Computed values

Within harmonic transition-state theory on rev-vdW-DF2, the reaction Ru(dmpd)* → Ru(CH3C(CH)CHC(CH2)CH3)* + H* on Ru(0001) (dmpd: 2,4-dimethylpentadienyl) (remark: this method missed its lab check on barriers) is found to have a log10 of the forward rate constant in s⁻¹ at 200 °C of 10.2, a log10 of the forward rate constant in s⁻¹ at 300 °C of 10.7, a log10 of the forward rate constant in s⁻¹ at 400 °C of 11.1 and a log10 of the reverse rate coefficient in s⁻¹ per surface site at 300 °C, for unit coverages of the reacting species of 6.5.
cyclo[CH(SiH3)CHCHCHCH] on the Ni termination of δ-Ni2Si(100) (cell axes b < a < c) was studied in rev-vdW-DF2, where its vibrational zero-point energy change accompanying adsorption equals -0.02 eV, its net adsorbate charge (Bader partitioning of the electron density) equals -0.13 e, its adsorbate-induced work function change, one adsorbate per 1.05 nm² equals -0.68 eV and its highest harmonic vibrational frequency of the adsorbate equals 3111 cm⁻¹.